Computed values

compound & space group & system & functional & electron effective mass [m_0] \\
\hline
KNaCdSnS4 & I-4 & +1.5% shear strain between [100] and [001] & LAK & 0.32 \\
monoclinic C$_4$Cl$_2$F$_6$Te & C2/c, #15 & - & AM05 & 3.80 \\